DFT results

Na$_2$Tl$_3$OsO$_6$ [C2/m] was studied in r2SCAN, where its product of resistivity and electron mean free path along the least favourable axis equals 155 ×10⁻¹⁶ Ω m² and its degree of transport spin polarisation equals 100 %. HfTiCAs [P63mc] was studied in r2SCAN, where its product of resistivity and electron mean free path along the least favourable axis equals 19.2 ×10⁻¹⁶ Ω m². NiZn$_5$ [P$\bar{6}$2m] was studied in r2SCAN, where its product of resistivity and electron mean free path along the least favourable axis equals 8.90 ×10⁻¹⁶ Ω m². EuCuBi [P6$_3$/mmc] was studied in r2SCAN+rVV10, where its product of resistivity and electron mean free path along the least favourable axis equals 220 ×10⁻¹⁶ Ω m² and its degree of transport spin polarisation equals 92 %. HfPdAs [I4/mmm] was studied in r2SCAN, where its product of resistivity and electron mean free path along the least favourable axis equals 21.2 ×10⁻¹⁶ Ω m². Within r2SCAN, Mg$_2$Ir [Cmcm] is found to have a product of resistivity and electron mean free path along the least favourable axis of 22.5 ×10⁻¹⁶ Ω m². La$_5$InS$_4$ [I4/m] was studied in r2SCAN+rVV10, where its product of resistivity and electron mean free path along the least favourable axis equals 33.8 ×10⁻¹⁶ Ω m². Within r2SCAN, Mn$_2$Zn [Cmcm] is found to have a product of resistivity and electron mean free path along the least favourable axis of 24.8 ×10⁻¹⁶ Ω m².